Simulation summary

| formula | space group | functional | remark | net spin moment [μB per atom] |
|---|---|---|---|---|
| rhombohedral Cu1 Se1 Y2 | R-3m, No. 166 | r²SCAN+rVV10 | the magnetic order is undecided | 0.00 |
| cubic La2O3 | Ia-3 | HSE06 | - | 0.00 |
| Ba5SiI4 | I4/m | r2SCAN | - | 0.00 |
| cubic Cu3 Dy1 Mn4 O12 | Im-3, No. 204 | r2SCAN | 4f moments left out | 0.50 |
| monoclinic Cd1 Cu2 Se2 Sn1 Te2 | C2, No. 5 | r²SCAN+rVV10 | - | 0.00 |
| CsCl-type tin telluride | - | r²SCAN+rVV10 | - | 0.00 |
| tetragonal iron tellurate (Fe₂TeO₆) | P4₂/mnm, No. 136 | r2SCAN | - | 0.00 |
| Sc5Pd2 | Cccm | r2SCAN | - | 0.00 |
| hexagonal Be1 Na1 Sb1 | P6₃/mmc, No. 194 | r2SCAN | - | 0.00 |
| LiTaF6 | R-3 | r²SCAN+D4 | - | 0.00 |
| monoclinic Rb2 S3 Si1 | C2/m, No. 12 | r2SCAN | - | 0.00 |
| orthorhombic Fe3 Zn10 | Fmm2, No. 42 | r2SCAN | - | 0.55 |
| tetragonal N5 Sc4 Ti1 | I4/m, No. 87 | PBEsol | - | 0.00 |
| tetragonal Mg8 Pb1 | I4/mmm, No. 139 | vdW-DF3-opt2 | - | 0.00 |
| orthorhombic CBTSe (BaCu₂SnSe₄) | Ama2, No. 40 | r²SCAN+rVV10 | - | 0.00 |
| hexagonal Cr2 Ta1 | P6₃/mmc, No. 194 | r2SCAN | - | 0.00 |